{"formula": "Na2Sb2SeS3", "sg": "Pm", "xc": "DFT (PBEsol)", "mean electron mass [m_e]": 0.21}
{"formula": "2H-tungsten diselenide", "sg": "P63/mmc, no. 194", "xc": "rev-vdW-DF2", "remark": "doubtful", "mean electron mass [m_e]": 0.48}
{"formula": "orthorhombic RbAu2AsS4", "sg": "I222, no. 23", "xc": "DFT (PBEsol)", "remark": "doubtful", "mean electron mass [m_e]": 1.58}
{"formula": "tetragonal BeCd2HgTe4", "sg": "I-42m, no. 121", "xc": "DFT (r2SCAN)", "mean electron mass [m_e]": 0.11}
{"formula": "orthorhombic SrCaMgP2", "sg": "Cmc21, no. 36", "xc": "TASK", "mean electron mass [m_e]": 0.39}
{"formula": "monoclinic In2Ti2O7", "sg": "C2/m, no. 12", "xc": "WC", "mean electron mass [m_e]": 0.81}
{"formula": "BiSb3SeTe5", "sg": "Cm", "case": "sheet, 1 layer", "xc": "r²SCAN+D3(BJ)", "mean electron mass [m_e]": 0.12}
{"formula": "orthorhombic CaMg2CdTeSe3", "sg": "Immm, no. 71", "xc": "DFT (r2SCAN)", "mean electron mass [m_e]": 0.31}
{"formula": "monoclinic Ga3Al3SbP2As3", "sg": "Cm, no. 8", "xc": "PBEsol+D3(BJ)", "remark": "doubtful", "mean electron mass [m_e]": 0.27}
{"formula": "orthorhombic Cd3HgSe3S", "sg": "Amm2, no. 38", "xc": "hybrid DFT (HSE06)", "mean electron mass [m_e]": 0.09}
{"formula": "orthorhombic silver tricyanomethanide", "sg": "Ima2, no. 46", "case": "2D sheet, 1L", "xc": "HISS", "mean electron mass [m_e]": 2.34}
{"formula": "triclinic W4Mo4SeSTe14", "sg": "P1, no. 1", "xc": "rev-vdW-DF2", "mean electron mass [m_e]": 0.58}